Computed values

SrPd2Ag3 (P6/mmm) was studied in the learned potential PET-MAD (at r2SCAN's structures), where its ML-potential pressure P at the DFT lattice parameters equals -0.3 GPa.